Calculated properties

fluorinated β-Ga2O3(010), θ(F) = 11.6 nm⁻², ligand transfer F* + Ga(NMe2)3 → NMe2* + GaF(NMe2)2, which hands NMe2 to a top Ga atom (originally bonded to 3 F and 2 O), surface unit cell of 1.37 nm² by HSE06-D3(BJ)//r²SCAN+rVV10 (remark: r2SCAN+rVV10 missed its lab check on barriers; a higher saddle may lie on the way; the surface is metastable, as it has a lower form) => activation barrier (from the adsorbed state) 1.53 eV, transition-state energy (relative to the separated reactants) -2.17 eV, reverse barrier (from the adsorbed products) 1.41 eV, overall barrier (largest rise from any state to a later one, desorption included) 2.45 eV
3C-CSi (space group F-43m), Zn replacing Si, spin-polarized, total moment 3 μB at charge state +1 and 2 μB at charge state 0 by HISS (remark: the carrier changes its orbital on the way; such barriers missed their lab check, and real ones can be far lower) => Marcus capture barrier (electron capture at charge +1) 2.00 eV, Marcus capture barrier (hole capture at charge 0) 0.01 eV
BCl3 adsorbed on α-cristobalite SiO2(101) with 4.9 Cl per nm², adsorbed as the whole molecule, 0.61 per square nanometre by rev-vdW-DF2//r²SCAN+rVV10 (remark: not checked against measurements) => adsorption energy (negative if bound) -0.26 eV
gas-phase dissociative ionization e⁻ + LaEt2(OH) → LaEt2 + OH⁺ + 2 e⁻ by r²SCAN-D4//ωB97X-D3(BJ) (remark: not checked against measurements) => thermochemical threshold energy at 0 K 18.18 eV